First-principles data

formula & space group & system & theory & remark & result \\
\hline
magnesium zinc selenide MgZnSe2 & R-3m, No. 166 & -1% uniaxial strain parallel to [0001] & GGA-PBE & - & unit-cell parameter a 3.859 Å; c-axis lattice parameter 18.65 Å; D_calc 5.127 g cm⁻³; mean distance to the closest neighbouring atom 2.703 Å; min. Se–1NN distance 2.689 Å; distance from selenium to the furthest atom in its first coordination sphere 2.745 Å \\
NiV2 & Fm-3m & - & GGA-PBEsol & - & cell volume per atom 14.0 Å^3/atom \\
Li-Pt-Al compound LiPtAl2 & Fm-3m, No. 225 & - & DFT-LDA & - & theoretical energy gap 0.00 eV \\
Sc2O2Se & I4/mmm, No. 139 & at p = 3 GPa & r²SCAN & - & theoretical lowest direct bandgap 2.564 eV \\
WSeS (tungsten sulfoselenide) & P-6m2, No. 187 & - & PBE+D3(BJ) & - & directional harmonic mean hole mass ⟨1/m_h*⟩⁻¹ 0.800 m0 \\
CsCl-type HgLa & - & - & MACE-MPA-0 (machine-learned potential) & - & aggregate compressional wave velocity V_P 2.684 km/s; S-wave velocity of the polycrystalline material 1.260 km/s; Θ_D (elastic) 135.7 K \\
palladium nickel silicide Pd5NiSi3 & Amm2, No. 38 & - & MACE-MPA-0 (machine-learned potential) & - & bulk modulus B_0 165 GPa \\
Na2Tl2PBr & P4mm, No. 99 & - & GGA-PBE & - & cell volume per atom 30.3 Å^3/atom \\
TiSn2S3Se3 & - & sheet & HSE & doubtful & valence band maximum below the vacuum level 6.62 eV \\
bismuth ruthenium oxide BiRuO3 & R3c, No. 161 & - & GGA-PBEsol & doubtful: it includes the strain energy of another functional's geometry & formation energy from the elements -1.06 eV atom⁻¹ \\
InGa3Se4 & P3m1 & - & SevenNet-l3i5+D3(BJ) (machine-learned potential) & - & bulk modulus B_0 31 GPa \\
In2Mg2Ba4Si3Ge & Fmm2, No. 42 & - & GGA-PBE & - & theoretical energy gap 0.00 eV \\